Calculated properties

* monoclinic ordered Ge$_{0.5}$Si$_{1.5}$C$_3$ (space group Cm): r²SCAN volume 9.8 Å³ per atom
* Heusler MgNi2In (space group Fm-3m), +1.5% biaxial strain in the (001) plane: PBE volume 14.9 Å³ per atom
* hexagonal BaZnGeSb$_2$ (space group P$\bar{6}$m2): PBEsol volume 32.6 Å³ per atom
* trigonal ZrTiNbN$_3$ (space group P3m1): PBEsol volume 10.5 Å³ per atom
* monoclinic LaYTa$_2$O$_8$ (space group P2), -0.5% uniaxial strain parallel to [010]: PET-OMAD-S (machine-learned potential) volume 13.1 Å³ per atom
* WMoO6 (space group Imma): PET-OMAD-S (machine-learned potential) volume 13.9 Å³ per atom
* orthorhombic GaAl$_2$BP$_4$ (space group Pmm2): PBEsol volume 17.9 Å³ per atom
* trigonal Ti$_2$W$_3$CN$_4$ (space group P3m1), ε$_{biax}$ = -1.5% in the (0001) plane: PET-MAD-S 1.6 (machine-learned potential) volume 9.8 Å³ per atom